First-principles data

trigonal In₄Ti₈CN₃ (space group P3̄m1) / r2SCAN meta-GGA / V/N: 14.5 Å³ per atom
rhombohedral SnCdNa₂Cl₆ (space group R3) / r2SCAN+rVV10 / average electron effective mass: 0.87 m_0